{"compound": "beta-tellurium trioxide", "experiment": "density = 5.07 g/cm³", "method": "r²SCAN+rVV10", "volumetric mass density [g/cm^3]": 6.42, "energy relative to the most stable decomposition products [meV atom⁻¹]": -75, "atomisation energy per atom [eV/atom]": 3.78}
{"compound": "Cu₃MnO₅", "space_group": "C222₁", "method": "DFT-r2SCAN", "volumetric mass density [g/cm^3]": 6.27, "energy relative to the most stable decomposition products [meV atom⁻¹]": 196, "atomisation energy per atom [eV/atom]": 4.21, "electronic density of states at the Fermi level N(EF) [per eV per atom]": 0.21}
{"compound": "MnFeSe₂", "space_group": "Pccm", "method": "r²SCAN+rVV10", "volumetric mass density [g/cm^3]": 5.00, "energy relative to the most stable decomposition products [meV atom⁻¹]": 76, "atomisation energy per atom [eV/atom]": 4.03}
{"compound": "K4CuO4", "space_group": "I4/m", "method": "r²SCAN+rVV10", "volumetric mass density [g/cm^3]": 3.04, "energy relative to the most stable decomposition products [meV atom⁻¹]": 93, "atomisation energy per atom [eV/atom]": 3.31}
{"compound": "La₃TaO₄N₂", "space_group": "Pc", "method": "DFT-r2SCAN", "volumetric mass density [g/cm^3]": 7.47, "atomisation energy per atom [eV/atom]": 6.92}
{"compound": "Na₂Tl₂Pb", "space_group": "P4₁2₁2", "method": "DFT-r2SCAN", "volumetric mass density [g/cm^3]": 7.35, "energy relative to the most stable decomposition products [meV atom⁻¹]": 48, "atomisation energy per atom [eV/atom]": 1.96, "electronic density of states at the Fermi level N(EF) [per eV per atom]": 0.15}
{"compound": "MgNi2(BO3)2", "space_group": "Pnn2", "method": "r²SCAN+U", "volumetric mass density [g/cm^3]": 4.26, "energy relative to the most stable decomposition products [meV atom⁻¹]": -1}
{"compound": "AgMnO₂", "space_group": "C2/m", "method": "r²SCAN+U", "volumetric mass density [g/cm^3]": 6.42}
{"compound": "RhSeCl", "space_group": "P3̄m1", "method": "r²SCAN+rVV10", "volumetric mass density [g/cm^3]": 5.90, "atomisation energy per atom [eV/atom]": 4.04}
{"compound": "kappa-aluminium oxide", "experiment": "density = 3.72 g/cm³ (κ); Al2O3 (phase not stated): cohesive energy = 3076 kJ/mol (298 K, standard enthalpy of atomisation)", "method": "DFT-r2SCAN", "volumetric mass density [g/cm^3]": 3.77, "energy relative to the most stable decomposition products [meV atom⁻¹]": 24, "atomisation energy per atom [eV/atom]": 6.43}
{"compound": "VI3", "space_group": "P63/mcm", "experiment": "VI3 (phase not stated): density = 5.14 g/cm³ (293 K, pycnometry)", "method": "r²SCAN+U+rVV10", "volumetric mass density [g/cm^3]": 5.00, "energy relative to the most stable decomposition products [meV atom⁻¹]": 31}
{"compound": "NiVS₂", "space_group": "P2/c", "method": "DFT-r2SCAN", "volumetric mass density [g/cm^3]": 4.89, "energy relative to the most stable decomposition products [meV atom⁻¹]": 57, "atomisation energy per atom [eV/atom]": 4.69}
{"compound": "ScZnAl", "space_group": "P6̄2m", "method": "DFT-r2SCAN", "volumetric mass density [g/cm^3]": 4.26, "atomisation energy per atom [eV/atom]": 3.46, "electronic density of states at the Fermi level N(EF) [per eV per atom]": 0.22}
{"compound": "Ca₄Mn₂As₂Te₃", "space_group": "P3̄m1", "method": "DFT-r2SCAN", "volumetric mass density [g/cm^3]": 4.43, "energy relative to the most stable decomposition products [meV atom⁻¹]": 20, "atomisation energy per atom [eV/atom]": 3.93}
{"compound": "TiSiTe₃", "space_group": "P1̄", "method": "DFT-r2SCAN", "volumetric mass density [g/cm^3]": 5.08, "atomisation energy per atom [eV/atom]": 3.74}
{"compound": "manganese uranate", "space_group": "Imma", "experiment": "density = 7.54 g/cm³ (X-ray density)", "method": "r²SCAN+U", "volumetric mass density [g/cm^3]": 7.59, "energy relative to the most stable decomposition products [meV atom⁻¹]": -22}
{"compound": "Na2CdS2", "space_group": "P21/c", "method": "DFT-r2SCAN", "volumetric mass density [g/cm^3]": 3.16, "energy relative to the most stable decomposition products [meV atom⁻¹]": 22, "atomisation energy per atom [eV/atom]": 2.92}
{"compound": "ZnNiCo₃O₈", "space_group": "R3m", "method": "r²SCAN+U", "volumetric mass density [g/cm^3]": 5.56, "energy relative to the most stable decomposition products [meV atom⁻¹]": 87}
{"compound": "K2PtSe2", "space_group": "Immm", "method": "r²SCAN+rVV10", "volumetric mass density [g/cm^3]": 5.43, "energy relative to the most stable decomposition products [meV atom⁻¹]": -98, "atomisation energy per atom [eV/atom]": 3.74}
{"compound": "Ca₂LuF₇", "space_group": "P1̄", "method": "DFT-r2SCAN", "volumetric mass density [g/cm^3]": 5.22, "energy relative to the most stable decomposition products [meV atom⁻¹]": 40, "atomisation energy per atom [eV/atom]": 5.73}
{"compound": "MgCo2O4", "space_group": "Imma", "method": "DFT-r2SCAN", "volumetric mass density [g/cm^3]": 5.06, "energy relative to the most stable decomposition products [meV atom⁻¹]": 98, "atomisation energy per atom [eV/atom]": 4.96}
{"compound": "zinc indium telluride", "space_group": "I4̄", "experiment": "density = 5.83 g/cm³ (defect chalcopyrite)", "method": "r²SCAN+rVV10", "volumetric mass density [g/cm^3]": 5.72, "energy relative to the most stable decomposition products [meV atom⁻¹]": -25, "atomisation energy per atom [eV/atom]": 2.90}
{"compound": "KPbAlO₄", "space_group": "I4̄", "method": "DFT-PBE", "volumetric mass density [g/cm^3]": 4.16, "energy relative to the most stable decomposition products [meV atom⁻¹]": 61, "atomisation energy per atom [eV/atom]": 4.55}
{"compound": "AgScTi₂Te₆", "space_group": "P3̄1m", "method": "DFT-r2SCAN", "volumetric mass density [g/cm^3]": 6.05, "energy relative to the most stable decomposition products [meV atom⁻¹]": 24, "atomisation energy per atom [eV/atom]": 3.83, "electronic density of states at the Fermi level N(EF) [per eV per atom]": 0.25}
{"compound": "SbCH₂Cl₃", "space_group": "P2₁/m", "method": "r²SCAN+D4", "volumetric mass density [g/cm^3]": 2.82, "energy relative to the most stable decomposition products [meV atom⁻¹]": 214}
{"compound": "BaTi₆S₈", "space_group": "R3̄", "method": "DFT-PBE", "volumetric mass density [g/cm^3]": 3.66, "energy relative to the most stable decomposition products [meV atom⁻¹]": 126, "atomisation energy per atom [eV/atom]": 5.32, "electronic density of states at the Fermi level N(EF) [per eV per atom]": 0.78}
{"compound": "CsMgFeF₆", "space_group": "Imma", "method": "r²SCAN+U", "volumetric mass density [g/cm^3]": 3.91, "energy relative to the most stable decomposition products [meV atom⁻¹]": -20}
{"compound": "Ag₅V₂Se₈", "space_group": "P4̄2m", "method": "DFT-PBEsol", "volumetric mass density [g/cm^3]": 5.25, "electronic density of states at the Fermi level N(EF) [per eV per atom]": 0.35}
{"compound": "PbCdOCl2", "space_group": "P21/c", "method": "DFT-r2SCAN", "volumetric mass density [g/cm^3]": 5.88, "energy relative to the most stable decomposition products [meV atom⁻¹]": 1, "atomisation energy per atom [eV/atom]": 3.25}
{"compound": "ThRuP", "space_group": "P6₃/mmc", "method": "DFT-PBEsol", "volumetric mass density [g/cm^3]": 10.57, "electronic density of states at the Fermi level N(EF) [per eV per atom]": 1.03}
{"compound": "CsNiCrCl6", "space_group": "Cmc21", "method": "r²SCAN+rVV10", "volumetric mass density [g/cm^3]": 3.33, "energy relative to the most stable decomposition products [meV atom⁻¹]": 195, "atomisation energy per atom [eV/atom]": 3.38}
{"compound": "Ta2Cr3Fe", "space_group": "P63/mmc", "method": "DFT-r2SCAN", "volumetric mass density [g/cm^3]": 11.69, "energy relative to the most stable decomposition products [meV atom⁻¹]": 72, "atomisation energy per atom [eV/atom]": 5.13, "electronic density of states at the Fermi level N(EF) [per eV per atom]": 0.79}